Computed values

We ran vdW-DF-cx on ordered CuGa0.5Al0.5O2 (P-6m2) and found that its volume is 10.5 Å³/atom.

When HfZrLiZn (P4mm) is calculated with r²SCAN+SOC, the volume is 18.1 Å³/atom.

We ran HSE06 on AgCd2GaO4 (Pmn2_1) and found that its volume is 15.1 Å³/atom.

When Mg2V2I3Br5 (Cm) is calculated with r²SCAN+D3(BJ)-ATM (remark: not the ground state), the volume is 29.4 Å³/atom.

We ran GGA-PBEsol on Sn2CN4 (Aea2) (-1.2% [001] uniaxial strain) and found that its volume is 18.8 Å³/atom.

We ran PET-OMAD-S (machine-learned potential) on LaCdSi (I4_1md) and found that its volume is 24.1 Å³/atom.

We ran GGA-PBEsol on ordered BeCd0.5Hg0.5S2 (I-4) and found that its volume is 18.7 Å³/atom.

When Y2CdCu (P4/mmm) is calculated with N12, the volume is 23.2 Å³/atom.

When ScMoN3 (Ama2) (biaxial ε∥ = +3%, (100) plane) is calculated with r²SCAN, the volume is 13.6 Å³/atom.

We ran r²SCAN on AgCuCdSnSeS3 (P1) (-3% biaxial strain in the (010) plane) and found that its volume is 23.0 Å³/atom.

When TiW5Si4 (P4/mmm) is calculated with r²SCAN+D3(BJ)-ATM, the volume is 14.3 Å³/atom.

We ran r²SCAN+D3(BJ)-ATM on BaGeAs2O8 (C2/m) (biaxial ε∥ = -3%, (001) plane) and found that its volume is 13.2 Å³/atom.